Simulation summary

- FeMgTe₂ (space group #115): revPBE (remark: not the ground state) net magnetization 1.00 μB/atom
- half-Heusler TiNiSb, in the unit cell of NiMnSb: PW91 net magnetization 0.00 μB/atom
- ordered Al₀.₅In₀.₅Co₃N (space group #123): PBE net magnetization 0.46 μB/atom
- V₂CrCoO₈ (space group #12): r2SCAN net magnetization 0.08 μB/atom
- NbV₂RuO₈ (space group #8), +2.25% axial strain along [001] at fixed cross-section: PBE net magnetization 0.09 μB/atom
- Mn3Ni3GeP2 (space group P-6): PBE net magnetization 0.86 μB/atom
- Zn₄CuMn₃ (space group #65), +3.6% shear, axes [010] and [001]: PBEsol net magnetization 1.03 μB/atom
- Bi2RuAlO6 (space group C2/m): SCAN net magnetization 0.00 μB/atom
- NiPt₂Fe (space group #123), 4.5 GPa: PBE net magnetization 1.18 μB/atom
- B20 MnSi (space group #198), +3% axial strain along [110] at fixed cross-section: PBE net magnetization 0.50 μB/atom [experiment: unstrained MnSi (B20, P213): saturation moment per atom 0.2 μB (spontaneous moment per Mn; helimagnetic in zero field)]
- Fe2Pt3Ni3 (space group P4mm), +1% uniaxial strain along [001]: AM05 net magnetization 1.14 μB/atom
- ErLiSe₂ (space group #166), (0001)-plane biaxial strain: -1.2%: PBE net magnetization 0.72 μB/atom
- WVS₃Se (space group #156): SCAN net magnetization 0.15 μB/atom
- CoMnS₂ (space group #166), +2% axial strain along [0001] at fixed cross-section: PBEsol net magnetization 1.10 μB/atom
- Co₂Hf₉As₄ (space group #127): PBE net magnetization 0.00 μB/atom
- As₂RuFeO₆ (space group #160): RPBE net magnetization 0.47 μB/atom